First-principles data

crystal  symmetry  system  method  remark  result
reaction Al(N(CH3)2)* → Al* + N(CH3)2* on Al/Cu-terminated η2-CuAl(001) (axes b < c < a)  -  -  RPBE//rev-vdW-DF2  this method puts whole depositions too far uphill  reaction energy for separately adsorbed reactants and products 0.16 eV
Si2N2O  Cmc21  W migration by the interstitial mechanism, path: the lowest for long-range travel along one line, charge +2  GGA-PBEsol  a change of spin could lower the barrier; the supercell may bias an open shell's anisotropy; not checked against measurements  lowest eigenvalue of the saddle-point elastic dipole tensor relative to the orientation-averaged ground state (positive for lattice expansion) -0.1 eV; intermediate principal value of the saddle-point elastic dipole tensor relative to the orientation-averaged ground state (positive = expansive) 4.6 eV; ΔP_max, largest principal elastic dipole of the transition state after subtracting the orientation-averaged ground-state dipole (positive for dilatation of the crystal) 10.7 eV
a single C adatom on Mo(211)  -  -  r2SCAN+rVV10  the slab's magnetism may be an artefact  shortest adatom–Mo bond length at the saddle point of the hop with the lowest activation energy 1.91 angstrom; height above the topmost atom of the clean surface at the saddle point of the lowest-barrier hop 0.65 angstrom; Bader charge at the saddle point of the lowest-barrier hop -1.10 e; abs(μ_spin) on the adatom (Hirshfeld, easiest-hop saddle) 0.01 μ_B
interstitial O near the interfaces of the HfO2/SiO2 stack on Si(110)  -  0.9 Å into the amorphous SiO2 from interface 3, the second interface of SiO2 with HfO2, bonded to 1 Hf + 1 O + 1 Si at charge 0, bonded to 1 Hf + 1 Si at charge -2  HISS  one site in one model; includes a wider rearrangement of the stack; not converged with the cell's size; the same calculation in HSE06 missed its lab check  E_t − E_v (0/-2), Si 0.00 eV
the reaction SiH3N(CH3)2* → SiH2N(CH3)2* + H* on Si-terminated TaSi2(10-12) precovered with 7.9 Cl per nm²  -  1.53 nm² cell  rev-vdW-DF2  this method missed its lab check on clean surfaces' barriers; the surface itself rearranges; the layer rearranges into a higher form than its reference, and a lower one may exist; an adsorbed state may be short-lived; it may split as it lands; the layer has a lower arrangement that the search missed; may include a further rebuilding of the surface  activation energy from the adsorbed reactant 0.12 eV
the reaction Ta(CH3)3(NH2)Cl2* + H* → Ta(CH3)2(NH2)Cl2* + CH4* on N-terminated ε-TaN(10-11)  -  -  harmonic transition-state theory on rev-vdW-DF2  this method missed its lab check on barriers; a bond is so stretched that an adsorbate may be little more than its pieces; a pose with a barely broken bond is lower; the barrier may be far too high, as the path may not begin at the reactant's lowest pose; the path may not begin at the reactant's pose; no saddle, as the path falls straight to the products  log10(k_f/s⁻¹) at 200 °C, per site at unit coverages -1.4; log10(k_f/s⁻¹) at 300 °C, per site at unit coverages 1.1
beta-Ga2O3  C2/m  Ca on Ga's site next to Sn on Ga's site, charge +1, spin 1/2, on the Ga site with 6 O at a mean 2.00 Å and the Ga site with 6 O at a mean 2.00 Å, about C1 symmetry, nucleus: Ga with 6 O at 1.94 to 2.08 Å, 4.38 Å from the atom with the most spin  HSE  -  e²qQ/h for ⁶⁹Ga 11.4 MHz; η_EFG 0.21; N↑ − N↓ in the atom's Voronoi cell 0.000 electrons; site-projected net spin of s character (PAW sphere) -0.001 electrons; d-orbital spin population in the atom's PAW sphere 0.001 electrons
GaN(0001):Cl (3 Cl per 4 top Ga)  -  ligand transfer Cl* + Hacac → acac* + HCl, which hands acac to a top Ga atom (originally bonded to 3 N and 2 Cl), 1.05 nm^2 surface supercell  HSE06-D3(BJ)//r2SCAN+rVV10  r2SCAN+rVV10 missed its lab check on barriers; a higher saddle may lie on the way; other bonds change too; the polar slab has an unscreened field  activation energy E_a, referenced to the adsorbed state 0.92 eV; transition-state energy relative to the separated reactants 0.44 eV; transition-state energy relative to the adsorbed products 0.28 eV
initially bare α-Al2O3(1-102), after replacing 1.6 O per nm² by 2 F each  -  reaction O(surface) + 2 HF(g) → 2 F(surface) + H2O(g), 1.22 nm² cell  HSE06//r2SCAN+rVV10  not checked against measurements; a rebuilt layer, which a real surface needn't reach  average ΔE of reaction over the coverage range from zero to the present coverage -2.00 eV; mean differential reaction energy over the coverage step from 0.8 per nm² to this coverage -2.05 eV
β-Si3N4  P63/m  O on N's site next to interstitial H, on the N site with 3 Si neighbours at a mean 1.73 Å, net spin 1 μB at charge -1 and 0 μB at charge -2, in a metastable form at charge -2  HSE  one charge is never the lowest (negative U); the pair isn't bound at some charges; from an extrapolated curve; such barriers missed their lab check, and real ones can be far lower  Marcus barrier for electron capture in charge state -1 0.27 eV; classical barrier for hole capture at charge state -2 (configuration-coordinate diagram) 1.98 eV; Marcus activation energy for hole capture by the defect in charge state -2 1.63 eV
wurtzite AlN  P63mc  S on N's site next to Zr on Al's site, charge +1, spin 1/2, about Cs symmetry, nucleus: Al with 4 N at 1.86 to 1.90 Å, 3.23 Å from the atom with the most spin, mean of 2 alike  DD-PBE0 on HSE06 geometries  the isotropic part lacks core polarization  isotropic hyperfine parameter a for ²⁷Al 6.52 MHz; ²⁷Al anisotropic hyperfine constant b (A∥ = a + 2b) 0.86 MHz
C (carbon)  Fd-3m, no. 227  As–C defect pair (As_{C}–C_{i}), q = 0, S = 1/2, approximate Cs symmetry  HSE  its atoms moved far from the named sites  total spin population on the As atoms 0.00 electrons; total spin population on the C atoms 1.00 electrons
alpha-quartz silicon dioxide  -  Ga–H defect pair (Ga_{Si}–H_{i}), lowest formation energy configuration for each q  HSEsol  the supercell may bias an open shell's anisotropy; not checked against measurements  algebraically smallest eigenvalue of P_ij, the elastic dipole tensor, in the +1 charge state with E_F at the valence-band edge (positive if the crystal expands) -2.8 eV; middle principal elastic dipole moment at charge +1, Fermi level at VBM (sign convention: positive expands the crystal) 2.6 eV; largest eigenvalue of the defect force-dipole tensor at charge +1, with the Fermi level at the valence band edge (positive when the defect expands the lattice) 4.2 eV
aqueous conversion of [Cr(C2H6NO)(H2O)4]²⁺ (octahedral, quartet, ligand bound by 1 alcohol O and 1 amine N) to [Cr(C2H7NO)(OH)(H2O)4]²⁺ (octahedral, quartet, ligand bound by 1 alcohol O, protonated at amine N)  -  balanced by liquid water; ligand, in any protonation state: ethanolamine  r2SCAN-D4/SMD//B3LYP-D4 with no outer waters  not checked against measurements  standard-state Gibbs free energy change (25 °C) 4.5 kJ mol⁻¹
amorphous InGaZnO_x (In/Ga/Zn molar ratio 1/4/1)  -  metal with a share of the trapped electrons at an O vacancy (charge 0)  r2SCAN ΔSCF  not checked against measurements; a learned potential made the glass; some sites include a lasting rearrangement of the glass  site-averaged Ga 2p CLS (44 Ga sites, site BE minus mean Ga BE in the defect-free film) -0.36 eV; lowest shift in Ga 2p core-electron binding energy (ΔCEBE) among 44 gallium sites, measured from the gallium mean in the defect-free film -0.94 eV; highest Ga 2p core-level shift among 44 Ga sites, relative to the mean Ga 2p binding energy of the defect-free film 0.15 eV; 1σ scatter in ΔE_B(Ga 2p) over 44 sites where the atom is Ga 0.26 eV; Ga 2p XPS binding-energy shift from the element's average in the defect-free film (mean over the 34 sites 3-fold coordinated by O) -0.33 eV; Ga 2p XPS binding-energy shift from the element's average in the defect-free film (mean over the 10 sites 4-fold coordinated by O) -0.45 eV
surface of amorphous InGaZnO4, initially bare, with 6.0 HF per nm² added  -  recoil ejection of F from the surface, F launched straight out along the surface normal, 1×F-Zn + 1×F-In bonds, 0.38 Å under the highest atom, A = 1.16 nm², T = 0 K  r2SCAN molecular dynamics  not checked against measurements; the fragment may still share charge with the slab where its flight was stopped; a learned potential made the glass  est. post-escape outward K.E. of F (recoil energy 6.129 eV) 0.11 eV
reaction 2 Ni(iPr-dad)2(g) + 3/2 [AlCl3]2(g) → Ni2Al3(s) + 8 CH3CCH(g) + 8 HCN(g) + 15/2 H2(g) + 9 HCl(g)  -  iPr-dad: 1,4-diisopropyl-1,4-diazabutadiene  RPBE//rev-vdW-DF2  this method missed its lab check, putting depositions too far uphill  reaction energy from total electronic energies 33.41 eV; free energy of reaction, ΔG_r, at 200 °C and a partial pressure of 1 bar for each gas 7.97 eV; free energy of reaction, ΔG_r, at 300 °C and a partial pressure of 1 bar for each gas 3.51 eV; free energy of reaction, ΔG_r, at 400 °C and a partial pressure of 1 bar for each gas -0.97 eV
InAl3As4  P-43m  Mo on Al's site, an ordered alloy  DD-RSH-CAM  -  ZPL (e⁻ capture at q = +1) 1.37 eV; reorganisation energy λ for electron capture by a centre of charge +1 0.21 eV; average phonon energy ⟨ħω⟩ for electron trapping at a defect of charge +1 27 meV; Huang–Rhys factor (lower bound) for electron capture in the +1 charge state 7.8; configuration-coordinate crossing-point barrier for electron capture by the +1 charge state 1.56 eV; emission maximum assuming radiative electron capture by a center of charge +1 1.15 eV
rutile (titania)  -  N interstitial  DD-RSH-CAM  a lower state may be missing; a charge may not be stable; this method missed its lab check  (3+/-) level relative to the valence band maximum 2.57 eV; (3+/-) level's depth below the conduction band minimum 1.55 eV
amorphous InGaZnO_x (In/Ga/Zn molar ratio 2/1/2)  -  O atom (bonded to 1 In, 1 Ga and 1 Zn; 2.98 Å from the defect) at interstitial H (charge -1; as a hydroxyl; nearest metals In at 2.6 Å, In at 2.7 Å, Ga at 2.7 Å, In at 2.8 Å and In at 3.0 Å)  r²SCAN  such values missed their lab check; a learned potential made the glass; it may ionize in a larger cell; metals trap two of the electrons, and in HSE06 such forms are almost never as stable as charge +1; includes a lasting rearrangement of the glass; the sign means little, as η is near 1  ¹⁷O QCC (C_Q) 3.11 MHz; quadrupolar asymmetry 0.91
(2×1) reconstruction of clean Si(001)  -  band of the rock of BH2 bonded to Si and Sn (one mode per cell) at the reacting site after the step BH3(g) → BH2* + H* (at the two atoms of one dimer (bare Si and bare Sn)), supercell cross-section 2.4 nm²  r2SCAN+rVV10  the product may have lower forms  harmonic vibrational wavenumber ν̃ 548 cm-1; harmonic frequency ω of the deuterated analog (D for H) 413 cm-1
the reaction (CH3)2NNH2* → N(CH3)2* + NH2* on Ru(0001) precovered with 1.9 chd per nm²  -  1.59 nm² cell, chd: 1,3-cyclohexadiene  optB88-vdW//rev-vdW-DF2  the same calculation in rev-vdW-DF2 missed its lab check on clean surfaces' barriers; any barrier to entering the layer is left out  transition-state energy referenced to the vapour-phase reactant -1.17 eV
an extra Ta atom in organosilicate glass (SiCOH) with two methyl groups to three Si  -  Fermi level at mid-gap  HSE06 on r2SCAN geometries  not checked against measurements; the glass is a bond-switching model; a higher charge may be more stable  energetically favored charge state 1 e
amorphous HfO2 surface with F at an areal density of 6.7 atoms/nm²  -  intact adsorbed HCOOH, at a coverage of 0.84/nm²  r2SCAN on r2SCAN+rVV10 geometries  one small patch, and a learned potential made the glass; the surface is metastable, as it has a lower form; at best metastable, as a reacted form is lower; a bond of the surface opens  adsorbate-induced vacuum level shift relative to the adsorbate-free surface -0.01 eV